Simulation summary

Crystal  Case  Theory  Remark  Result
SiO2 on the (0001) and (000-1) surfaces of 4H-SiC  Si atom (bonded to 4 O at 1.57 to 1.76 Å; 2.6 Å from the defect's centre; 5.4 Å into the amorphous SiO2 from the interface at the C face (000-1) of 4H-SiC) at an O vacancy (charge +2; 3.8 Å into the amorphous SiO2 from the interface at the C face (000-1) of 4H-SiC) in a stack  HSE06 ΔSCF  atoms' shifts narrowly missed their lab check; one small model of the interface; atoms move off their sites; the frozen core made Si's shifts 12% too large in test molecules; includes this model's interface dipole  Si 2p binding energy shift with respect to the average in the interior of defect-free 4H-SiC 4.74 eV
SiO2 layer on the (110) surface of silicon  Si atom (bonded to 3 O at 1.60 to 1.65 Å and 1 Si at 2.31 Å; 1.3 Å from the defect's centre; 2.1 Å into the amorphous SiO2 from the interface) at an O vacancy (charge 0; 2.5 Å into the amorphous SiO2 from the interface) in a stack  r²SCAN ΔSCF on HSE06 geometries  atoms' shifts narrowly missed their lab check; one small model of the interface; the frozen core made Si's shifts 12% too large in test molecules; includes this model's interface dipole  Si 2p core-level binding-energy shift ΔEB from the average peak position inside the pristine silicon 2.61 eV
silicon  point defect Sc(i), charge +3, atom: Si with 4 Si at 2.33 to 2.47 Å and 1 Sc at 2.54 Å, 2.5 Å from the defect  HSE06 ΔSCF on r²SCAN geometries  such values missed their lab check; one k-point can split like atoms by about 0.3 eV; the frozen core may make Si's shifts 10 to 20% too large  Si 2p BE shift vs. pristine crystal 1.50 eV